## SiH3N(CH3)2* dissociation to N(CH3)2* and SiH3* on Si-precovered, Si-terminated NbSi2(10-12) (13.7 added atoms/nm²), periodic surface cell of 1.53 square nanometres
harmonic transition-state theory on rev-vdW-DF2 results
remark: this method missed its lab check on clean surfaces' barriers; the layer has a lower arrangement that the search missed; the surface itself rearranges
log10 of the reaction probability per collision from the gas (300 °C): -2.6

## bond scission step Si3H8* → SiH3SiHSiH3* + H* on the Ni/Si-terminated (111) facet of NiSi at an initial coverage of 6.9 Cl* per nm², periodic surface cell of 1.16 square nanometres
harmonic transition-state theory on RPBE//rev-vdW-DF2 results
remark: no saddle was found on the path
log10 of the reaction probability per collision from the gas (300 °C, if the layer doesn't block it): -23.0

## bond-breaking step CH3OH* → CH3O* + hydrogen adatom on ruthenium (0001) with a preadsorbed PF3 density of 2.9 nm⁻², periodic surface cell of 1.02 square nanometres
harmonic transition-state theory on r²SCAN+rVV10//rev-vdW-DF2 results
remark: the same calculation in rev-vdW-DF2 missed its lab check on clean surfaces' barriers; any barrier to entering the layer is left out
log10 of the reaction probability per collision from the gas (300 °C, if the layer doesn't block it): -1.1

## RuF5* → RuF4* + F* step on Al-terminated RuAl(100) at a CH3 precoverage of 5.6 nm⁻², periodic surface cell of 1.07 square nanometres
harmonic transition-state theory on r²SCAN+rVV10//rev-vdW-DF2 results
remark: the same calculation in rev-vdW-DF2 missed its lab check on clean surfaces' barriers; the layer rearranges into a higher form than its reference, and a lower one may exist; any barrier to entering the layer is left out
log10 of the reaction probability per collision from the gas (300 °C, if the layer doesn't block it): 0.0

## the reaction BH3* → BH2* + H* on Mo(321) precovered with 7.2 Br per nm², 1.11 nm² cell
harmonic transition-state theory on optB88-vdW//rev-vdW-DF2 results
remark: the same calculation in rev-vdW-DF2 missed its lab check on clean surfaces' barriers; any barrier to entering the layer is left out
log10 of the reaction probability per collision from the gas (300 °C, if the layer doesn't block it): 0.0

## formation of IrF5* and F* from IrF6* on the Al/Ir-terminated IrAl(110) slab with CH3CH(CH2)CH3 preadsorbed at a surface density of 2.9 nm⁻², periodic surface cell of 1.02 square nanometres
harmonic transition-state theory on RPBE//rev-vdW-DF2 results
remark: any barrier to entering the layer is left out; may be too fast, as any rise to the separated fragments isn't counted
log10 of the reaction probability per collision from the gas (300 °C, if the layer doesn't block it): 0.0

## SiH3N(CH3)2* → N(CH3)2* + SiH3* step on Si-terminated tetragonal-phase WSi2(112) at an W pre-coverage of 18.5 nm⁻², periodic surface cell of 1.24 square nanometres
harmonic transition-state theory on RPBE//rev-vdW-DF2 results
remark: the barrier may be too high, as the path starts above the reactants' lowest state; the layer is metastable; may be too fast, as any rise to the separated fragments isn't counted; further bonds break past the saddle
log10 of the reaction probability per collision from the gas (300 °C): 0.0

## reaction Ni(tmeda)Cl2* → NiCl2* + tmeda* on Al/Ni-terminated NiAl(110) precovered with 3.0 CH3CH(CH2)CH3 per nm², 1.64 nm² cell, tmeda: tetramethylethylenediamine
harmonic transition-state theory on r²SCAN+rVV10//rev-vdW-DF2 results
remark: the same calculation in rev-vdW-DF2 missed its lab check on clean surfaces' barriers; the path may rise further; any barrier to entering the layer is left out; only an estimate, as no saddle converged; may be too fast, as any rise to the separated fragments isn't counted; may be bound too weakly, as this method favours another spin
log10 of the reaction probability per collision from the gas (300 °C, if the layer doesn't block it): -0.9

## bond-breaking step RhCl(CO)2* → Rh(CO)2* + Cl* on silicon-precovered rhodium (211), 3.7 Si nm⁻², periodic surface cell of 1.07 square nanometres
harmonic transition-state theory on RPBE//rev-vdW-DF2 results
remark: no saddle, as the path falls straight to the products; may be too fast, as any rise to the separated fragments isn't counted
log10 of the reaction probability per collision from the gas (300 °C): 0.0

## the reaction Al(CH3)3* → Al(CH3)2* + CH3* on Al-terminated γ-TiAl(110) precovered with 4.4 N(CH3)2 per nm², 1.37 nm² cell
harmonic transition-state theory on r²SCAN+rVV10//rev-vdW-DF2 results
remark: the same calculation in rev-vdW-DF2 missed its lab check on clean surfaces' barriers; the saddle has no imaginary mode on a rigid slab; the layer rearranges into a higher form than its reference, and a lower one may exist; the slab's lower magnetic state isn't used
log10 of the reaction probability per collision from the gas (300 °C, if the layer doesn't block it): -14.8

## dissociation of adsorbed CH3CH2I into CH2CH2I* and H* on Ir(111) bearing 1.9 hexafluoroacetylacetonate per nm², 1.61 nm² cell, hfac: hexafluoroacetylacetonate
harmonic transition-state theory on optB88-vdW//rev-vdW-DF2 results
remark: the same calculation in rev-vdW-DF2 missed its lab check on clean surfaces' barriers; any barrier to entering the layer is left out
log10 of the reaction probability per collision from the gas (300 °C, if the layer doesn't block it): -0.2

## SiH2I2(ads) → SiHI2(ads) + H(ads) on MoSi2(112) (tetragonal, Si termination, F precoverage 14.5 nm⁻²), periodic surface cell of 1.24 square nanometres
harmonic transition-state theory on optB88-vdW//rev-vdW-DF2 results
remark: the same calculation in rev-vdW-DF2 missed its lab check on clean surfaces' barriers; the layer has a lower arrangement that the search missed; the surface itself rearranges; the layer rearranges into a higher form than its reference, and a lower one may exist; may include a further rebuilding of the surface
log10 of the reaction probability per collision from the gas (300 °C, if the layer doesn't block it): -10.8

## the reaction C2H2* → 2 CH* on Al-terminated θ-CuAl2(001) precovered with 5.5 N per nm², 1.46 nm² cell
harmonic transition-state theory on rev-vdW-DF2 results
remark: this method missed its lab check on clean surfaces' barriers; the barrier may be too high, as the path starts above the reactants' lowest state; the surface itself rearranges; the layer rearranges into a higher form than its reference, and a lower one may exist; any barrier to entering the layer is left out
log10 of the reaction probability per collision from the gas (300 °C, if the layer doesn't block it): 0.0

## splitting of Al(CH3)2Cl* into Al(CH3)Cl* and CH3* on the aluminum-terminated (110) face of Al3Ti already carrying 6.4 adsorbed iodine atoms per square nanometer, periodic surface cell of 1.4 square nanometres
harmonic transition-state theory on r²SCAN+rVV10//rev-vdW-DF2 results
remark: the same calculation in rev-vdW-DF2 missed its lab check on clean surfaces' barriers; the layer has a lower arrangement that the search missed; the barrier may be too high, as the path starts above the reactants' lowest state; the surface itself rearranges; counts from the reactant's rearranged layer; the top may be too high, as its layer is in a higher form than the reactant's; DFT didn't follow the whole path; may be too fast, as any rise to the separated fragments isn't counted
log10 of the reaction probability per collision from the gas (300 °C, if the layer doesn't block it): -18.5

## reaction SiH3N(CH3)2* → SiH2N(CH3)2* + H* on Ru/Si-terminated CsCl-type RuSi(110) with 4.1 N(CH3)2 per nm² preadsorbed, periodic surface cell of 0.97 square nanometres
harmonic transition-state theory on r²SCAN+rVV10//rev-vdW-DF2 results
remark: the same calculation in rev-vdW-DF2 missed its lab check on clean surfaces' barriers; the surface itself rearranges; the layer rearranges into a higher form than its reference, and a lower one may exist; an earlier saddle may be higher; may be too fast, as any rise to the separated fragments isn't counted
log10 of the reaction probability per collision from the gas (300 °C, if the layer doesn't block it): 0.0

## the reaction Al(CH3)3* → Al(CH3)2* + CH3* on Al/Rh-terminated RhAl(110) precovered with 15.8 Rh per nm², 1.01 nm² cell
harmonic transition-state theory on optB88-vdW//rev-vdW-DF2 results
remark: the same calculation in rev-vdW-DF2 missed its lab check on clean surfaces' barriers; only an estimate, as no saddle converged; further bonds break past the saddle
log10 of the reaction probability per collision from the gas (300 °C): 0.0